{"formula": "bare (001) surface of monoclinic ZrO2", "case": "surface Zr atom (bonded to 4 O, and to 2 O of the adsorbate; 0.8 Å below the adsorbate-free surface's top heavy atom) beside reacted acetylacetone (enol) (split into C5H7O2 (on Zr) and H (on O)), at a coverage of 0.93/nm²", "xc": "r²SCAN on r²SCAN+rVV10 geometries", "remark": "the surface is metastable, as it has a lower form; other products may be lower", "Bader charge of Zr (ground state) [e]": 2.61, "Bader charge of Zr (with the core hole, counting its charge) [e]": 2.66}